DFT results

Crystal, Space group, Case, Method, Remark, Result
monoclinic HfO2, No. 14, "F at the O position neighboring Ti at the Hf position, charge -1, spin 1, on the O site with 3 Hf at a mean 2.08 Å, about C1 symmetry, nucleus: Hf with 7 O at 2.06 to 2.25 Å, 4.0 Å from the atom with the most spin", DD-PBE0 on HSE06 geometries, -, net spin within the atom's Voronoi cell 0.004 electrons
4H-SiC, No. 186, "Mg at the Si position neighboring Si on the C site, 4H polytype, charge +1, spin 1/2, on the hexagonal site of Si and the quasi-cubic site of C, about Cs symmetry, nucleus: Si with 4 C at 1.88 to 1.89 Å, 5.0 Å from the atom with the most spin, mean of 2 alike", HSE, this charge is never the stable one, net spin within the atom's Voronoi cell 0.013 electrons; s-orbital spin population in the atom's PAW sphere 0.002 electrons; atomic p spin population ρp (PAW sphere) 0.006 electrons; d-orbital spin population in the atom's PAW sphere 0.003 electrons